{"formula": "elementary step HCOOH* → HCOO* + H* on PF3-covered Ru(0001) with 2.9 preadsorbed PF3 per nm²", "case": "lateral cell area: 1.02 nm²", "xc": "harmonic transition-state theory on optB88-vdW//rev-vdW-DF2", "remark": "the same calculation in rev-vdW-DF2 missed its lab check on clean surfaces' barriers; any barrier to entering the layer is left out", "log10 of the probability of reaction per impinging gas molecule at 300 °C, provided the layer does not block it": 0.0}